- Sn3S3Se2Te in P3m1: HSE06+D3(BJ) computed band gap 0.0 eV
- CaScCu2Si2 in P-3m1: HSE12 computed band gap 0.0 eV
- IrTaSi in F$\bar{4}$3m, no. 216, uniaxial [111] strain of -4.5%: MS2 computed band gap 0.6 eV
- PbMg$_{2}$S$_{3}$ in P$\bar{3}$m1, no. 164: DFT-PBEsol computed band gap 1.2 eV
- MoB in I41/amd: PBEsol+DMFT computed band gap 0.0 eV [experiment: band gap 0 eV (α, metallic, no gap)]
- SnHf$_{2}$GeO$_{8}$ in Cmm2, no. 35: revPBE0 computed band gap 5.1 eV
- NbPt2 in Fd-3m: SCAN computed band gap 0.0 eV
- Cs2RbRhCl6 in Fm-3m, +1.5% shear strain between [110] and [001]: DFT-r2SCAN computed band gap 2.1 eV
- GaCdCuS$_{3}$ in Cm, no. 8, +1.5% (001) biaxial strain: SCAN computed band gap 0.5 eV
- Al$_{2}$BP$_{2}$As in P3m1, no. 156, -1.5% (10$\bar{1}$0) biaxial strain: DFT-r2SCAN computed band gap 1.2 eV
- RaSnF6 in R-3, at 12 GPa: vdW-DF-cx computed band gap 5.3 eV
- NbHfCN in I4$_{1}$md, no. 109: optB88-vdW computed band gap 0.0 eV